First-principles data

According to r²SCAN on r²SCAN+rVV10 geometries, an F atom (bonded to W; accepting an H bond from O; one of 5 alike) of intact adsorbed WF6 on hydroxyl-terminated α-Al2O3(0001) at a bridging OH coverage of 15.3 nm⁻² (coverage 0.73 per nm²) (remark: a bond of the surface opens; less sure, as electrons probably drifted into a level that the hole pulls down) has a F Bader charge (core-hole state, incl. hole charge) of 0.03 e and a Bader electrons gained by the adsorbate upon core-hole creation (overestimates the charge transfer) of 0.23.

At the r2SCAN meta-GGA level, F trapped at a vacancy of Al in trinickel aluminide [Pm-3m] (F next to 1 Al and 2 Ni, one Ni atom moved from its own site to a site of Al) (remark: run without spin, though r2SCAN would give the crystal moments) shows a F Bader charge of -0.84 e and a fluorine atomic volume V from Bader partitioning of 9.4 Å³.

According to r²SCAN on r²SCAN+rVV10 geometries, an F atom (bonded to C; one of 3 alike) of intact adsorbed CF4 on bare monoclinic-phase HfO2 (-111) substrate (coverage 0.76 per nm²) has a Q_Bader of F (ground state) of -0.65 e, a F Bader charge (core-hole state, incl. hole charge) of 0.10 e, a Bader electrons gained by the adsorbate upon core-hole creation (overestimates the charge transfer) of 0.06 and a range of initial-state F 1s core-level shifts among like atoms (max − min) of 0.17 eV.

At the r²SCAN on r²SCAN+rVV10 geometries level, an F atom (in C4F5; bonded to C; F-C 1.30 Å) of reacted hexafluorobutadiene (split into C5H3F5 (with CH3 from the slab, with no bond to the surface) and F (on Si)) on amorphous SiO2 bearing 4.1 silicon-bound CH3 groups per square nanometer (coverage 0.69 per nm²) (remark: one small patch, and a learned potential made the glass; other products may be lower) shows a Q_Bader of F (ground state) of -0.65 e, a F Bader charge (core-hole state, incl. hole charge) of 0.06 e and a Bader electrons gained by the adsorbate upon core-hole creation (overestimates the charge transfer) of 0.14.

According to r²SCAN on r²SCAN+rVV10 geometries, an F atom (bonded to Si, and to W of the surface; F-Si 1.70 Å, F-surface W 2.22 Å) of intact adsorbed SiF4 on bare W(110) (coverage 0.88 per nm²) (remark: partly dissociated, with a bond stretched by over 18%; at best metastable, as a reacted form is lower) has a Q_Bader of F (ground state) of -0.83 e, a F Bader charge (core-hole state, incl. hole charge) of -0.09 e and a Bader electrons gained by the adsorbate upon core-hole creation (overestimates the charge transfer) of 0.48.

At the r2SCAN meta-GGA level, interstitial F next to interstitial F in InGaZnO4 [P2/m] (Ga and Zn ordered in rows, charge 0, on the O site with 2 Ga at 1.89 to 1.90 Å and 2 Zn at 1.99 to 2.34 Å, atom: F with 2 Ga at 1.92 to 1.94 Å, 1 Zn at 2.30 Å, 1 F at 2.42 Å and 4 O at 2.43 to 2.47 Å, part of the defect) shows a QTAIM atomic charge of F in the ground state of -0.79 e.

According to r²SCAN on r²SCAN+rVV10 geometries, an F atom (bonded to Ti of the surface; one of 3 alike) of reacted hexafluorobutadiene (split into C4F3 (on Si and Ti) and 3 × F (on Ti)) on clean (001)-oriented C54 TiSi2 surface (coverage 0.64 per nm²) (remark: the thin slab distorts; the surface is metastable, as it has a lower form; other products may be lower) has a Q_Bader of F (ground state) of -0.68 e, a F Bader charge (core-hole state, incl. hole charge) of -0.01 e, a Bader electrons gained by the adsorbate upon core-hole creation (overestimates the charge transfer) of 0.46 and a range of initial-state F 1s core-level shifts among like atoms (max − min) of 0.15 eV.

At the r²SCAN on r²SCAN+rVV10 geometries level, a surface F atom (bonded to 2 Ge; 0.7 Å below the surface's top heavy atom; one of 6 alike) of rutile GeO2(110) fluorinated to 5.6 bridging and 5.6 terminal F atoms nm⁻² shows a Q_Bader of F (ground state) of -0.70 e and a F Bader charge (core-hole state, incl. hole charge) of -0.01 e.

According to r²SCAN on r²SCAN+rVV10 geometries, an F atom (bonded to 2 Zr of the surface) of reacted NF3 (split into NO (with O from the slab, with no bond to the surface) and 3 × F (on Zr)) on bare monoclinic ZrO2(-111) (coverage 0.75 per nm²) (remark: other products may be lower) has a Q_Bader of F (ground state) of -0.78 e, a F Bader charge (core-hole state, incl. hole charge) of -0.02 e and a Bader electrons gained by the adsorbate upon core-hole creation (overestimates the charge transfer) of 0.29.

At the r²SCAN on r²SCAN+rVV10 geometries level, an F atom (in F3S; bonded to S; F-S 1.69 Å) of reacted SF4 (split into F3S (on Ru) and F (on Ru)) on pristine Ru(0001) (coverage 0.99 per nm²) (remark: other products may be lower) shows a Q_Bader of F (ground state) of -0.62 e, a F Bader charge (core-hole state, incl. hole charge) of 0.01 e and a Bader electrons gained by the adsorbate upon core-hole creation (overestimates the charge transfer) of 0.71.

At the r²SCAN on r²SCAN+rVV10 geometries level, an F atom (in C2HF3O2; bonded to C; one of 3 alike) of reacted CF3COOH (inserted into a surface Si-Si bond) on Si(100)-(2×1) slab with one OH at the same end of every dimer in a row and one H at the opposite end (coverage 0.85 per nm²) (remark: other products may be lower) shows a Q_Bader of F (ground state) of -0.67 e, a F Bader charge (core-hole state, incl. hole charge) of 0.07 e, a Bader electrons gained by the adsorbate upon core-hole creation (overestimates the charge transfer) of 0.20 and a range of initial-state F 1s core-level shifts among like atoms (max − min) of 0.06 eV.

According to r²SCAN on r²SCAN+rVV10 geometries, an F atom (bonded to Ti of the surface) of the adsorbed product of the step MoF6 → MoF5* + F* on pristine TiN(100) (coverage 0.86 per nm²) (remark: the program warned about the relaxation's electronic state; may be in another magnetic state; the product may have lower forms) has a Q_Bader of F (ground state) of -0.65 e.

At the r2SCAN meta-GGA level, a missing Ca atom adjacent to an interstitial H atom in fluorite calcium difluoride (charge -1, atom: F with 3 Ca at 2.25 Å, 2.6 Å from the defect) shows a QTAIM atomic charge of F in the ground state of -0.83 e and a Bader charge difference Δq of F (defective minus pristine crystal) of 0.02 e.

According to r²SCAN on r²SCAN+rVV10 geometries, an F atom (in F5Mo; bonded to Mo; one of 2 alike) of reacted MoF6 (split into F4Mo (on Ni and Si) and 2 × F (on Si)) on clean NiSi(010) (Pnma setting, b the shortest axis) (coverage 0.89 per nm²) (remark: the thin slab distorts; the surface is metastable, as it has a lower form; other products may be lower) has a Q_Bader of F (ground state) of -0.56 e, a F Bader charge (core-hole state, incl. hole charge) of 0.03 e, a Bader electrons gained by the adsorbate upon core-hole creation (overestimates the charge transfer) of 0.86 and a range of initial-state F 1s core-level shifts among like atoms (max − min) of 0.32 eV.

According to r²SCAN on r²SCAN+rVV10 geometries, an F atom (in F3S; bonded to S; one of 3 alike) of reacted SF6 (split into F3S (on Ir) and 3 × F (on Ir)) on pristine Ir(111) (coverage 0.98 per nm²) (remark: other products may be lower) has a Q_Bader of F (ground state) of -0.66 e, a F Bader charge (core-hole state, incl. hole charge) of 0.01 e and a Bader electrons gained by the adsorbate upon core-hole creation (overestimates the charge transfer) of 0.78.

At the r2SCAN meta-GGA level, F trapped at a vacancy of Al in NiAl [Pm-3m] (F next to 2 Al, one Ni atom moved from its own site to a site of Al) shows a F Bader charge of -1.00 e and a fluorine atomic volume V from Bader partitioning of 10.1 Å³.

According to r2SCAN meta-GGA, F trapped at a vacancy of Ru in ruthenium monoaluminide [Pm-3m] (F next to 2 Al and 2 Ru) has a F Bader charge of -0.93 e and a fluorine atomic volume V from Bader partitioning of 10.5 Å³.

At the r2SCAN meta-GGA level, one additional F atom incorporated in an amorphous Ti35Si22N43 matrix (in one cell, at the most stable site, with nearby atoms Ti 2.01, Ti 2.02, Si 2.32 Å away) (remark: a learned potential made the glass) shows a q_Bader(F) of -0.77 e, a rough estimate of the partial volume of fluorine of 2.4 Å³, a change in the cell's magnetic moment on adding F of -0.25 μB and a maximum host-atom displacement (Ti atom) of 1.10 Å.

According to r²SCAN on r²SCAN+rVV10 geometries, an F atom (bonded to 3 Mo of the surface; one of 2 alike) of reacted F2 (split into 2 × F (on Mo)) on Mo(110), with half a layer of O in threefold hollows (2×1) (coverage 0.89 per nm²) (remark: other products may be lower) has a Q_Bader of F (ground state) of -0.71 e, a F Bader charge (core-hole state, incl. hole charge) of -0.06 e and a Bader electrons gained by the adsorbate upon core-hole creation (overestimates the charge transfer) of 0.35.

According to r²SCAN on r²SCAN+rVV10 geometries, an F atom (bonded to Ti of the surface) of reacted F2 (split into 2 × F (on Ti)) on bare anatase TiO2(101) (coverage 0.86 per nm²) (remark: other products may be lower) has a Q_Bader of F (ground state) of -0.59 e, a F Bader charge (core-hole state, incl. hole charge) of 0.05 e and a Bader electrons gained by the adsorbate upon core-hole creation (overestimates the charge transfer) of 0.36.